Computed values

PBEsol predicts that Ba₂Au₄Zn₃Ga [P4̄m2] (+4.5% equibiaxial strain in (001), other strain components zero) has a mean density of states in a window of roughly ±0.2 eV centred on EF of 0.426 states/eV per atom and a half-trace of the in-plane stress tensor (compression negative) of 4.983 GPa.
MS2 gives TiIrSi [P-62m] a theoretical energy band gap of 0.00 eV.
PBEsol predicts that Pb2HfS4 [Pbam] has a speed of sound (shear waves, polycrystal) of 1.632 km s⁻¹ and a θD from the mean sound velocity of 189.1 K.
vdW-DF-cx predicts that MnFe₂Ni [P4/mmm] (-0.8% (001) biaxial strain) (remark: doubtful) has a theoretical energy band gap of 0.00 eV.
r²SCAN gives MgLa₂ZrO₆ [R3̄] (+0.5% (0001) biaxial strain) a harmonic average of the effective mass of holes over crystal directions of 1.147 m0, a median energy of optical transitions of 8.791 eV, an energy difference ΔE with respect to the unstrained lattice of 0.627 meV/atom and a half-trace of the in-plane stress tensor (compression negative) of 1.752 GPa.
r²SCAN gives Hf₂ZrWNi₂Si₆ [Cm] a formation energy per atom of -0.40 eV atom⁻¹.
PBEsol+DMFT predicts that Fe₆CN₂ [P3̄1m] has a largest screened d-shell local moment in the paramagnetic phase of 0.994 μB, a largest instantaneous d-shell magnetic moment of 2.032 μB and an effective mass enhancement of 2.493.
r²SCAN+rVV10 predicts that SnGeSeTe [Pm] (+1.5% (001) biaxial strain) has an a of 4.795 Å, a b lattice parameter of 4.165 Å, a c of 11.46 Å, a density ρ of 5.774 g cm⁻³, a mean nearest-neighbour distance of 2.704 Å and a minimum distance from Ge to its nearest neighbors of 2.519 Å.
PBEsol gives Pb₂BiTaO₆ [C2/m] (-2% (100) biaxial strain) an a of 10.09 Å, a b lattice parameter of 5.754 Å, a c of 5.968 Å, a density ρ of 10.30 g cm⁻³, a mean nearest-neighbour distance of 2.120 Å and a minimum distance from Pb to its nearest neighbors of 2.490 Å.
PET-OMat-S (machine-learned potential) predicts that Cu₆GaSb [Pmm2] has a formation energy per atom of 0.00 eV atom⁻¹.
MACE-MPA-0 (machine-learned potential) gives CaLa₂Ni₄Ga₂ [C2/m] (remark: without LO-TO splitting) a maximum zone-center phonon frequency (no LO-TO splitting) of 239 cm⁻¹.
MACE-MPA-0 (machine-learned potential) predicts that MgPbSnS₃ [P3m1] has a Hill-averaged shear modulus GH of 24.88 GPa, a Hill Young's modulus EH of 65.00 GPa, a C11 of 79.97 GPa, a C12 of 37.36 GPa, a C13 of 44.23 GPa and a C33 of 94.83 GPa.
LAK predicts that W2AlInSe8 [Cm] has a reflectance R at λ = 589 nm of 41.13 %, a n at 589 nm of 2.965, a 589 nm extinction coefficient of 2.103, a n at 193 nm of 2.036 and a 193 nm extinction coefficient of 1.908.
PET-OMAD-S (machine-learned potential) gives Ag8Ge [I4/mmm] a formation energy per atom of 0.04 eV atom⁻¹.
HSE06 predicts that Ba₂CdB₂O₆ [R3̄m] (remark: doubtful: it includes the strain energy of another functional's geometry) has a formation energy per atom of -2.57 eV atom⁻¹.
PBEsol predicts that Ba₂Zn₂In [C2/c] has a θD from the mean sound velocity of 162.8 K.
r²SCAN predicts that ZnPb₄S₄Se [P1] has a theoretical energy band gap of 1.25 eV.
LDA (VWN) predicts that RePtSe2Te2 [P-3m1] has a total magnetic moment per atom of 0.17 μB per atom.
PET-OMat-S (machine-learned potential) predicts that CaLa₂Ag₆ [P6/mmm] (-1.6% uniaxial deformation along [112̄0]) has a cell volume per atom of 24.8 Å^3/atom.
PBEsol gives Mn₄CoRh₇Al₄ [P4̄3m] a cell volume per atom of 13.0 Å^3/atom.
AM05 gives B₅AlN₄P₂ [R3] a harmonic average of the effective mass of holes over crystal directions of 0.822 m0.
r²SCAN gives BaInP [P6₃/mmc] a cell volume per atom of 30.1 Å^3/atom.
r²SCAN+SOC predicts that Ru₃GaGe₂ [P6/mmm] (P6/mmm site ordering, fraction of unlike pairs = 30%) has a theoretical energy band gap of 0.00 eV.
HISS predicts that Nb₂Re₂S₇Te [Pm] (+1% uniaxial deformation along [010]) has a theoretical energy band gap of 1.15 eV.